formula; symmetry; theory; remark; ratio of bulk to shear moduli (K/G); speed of sound (longitudinal) [km/s]; transverse elastic wave velocity vt [km/s]; average speed of sound [km/s]; Debye characteristic temperature [K]; minimal lattice thermal conductivity (k_min) [W/(m K)]
LaYAu3; Cmcm; r2SCAN; metallic, and in good metals electrons carry most of the heat; 4.40; 3.12; 1.30; 1.47; 151; 0.38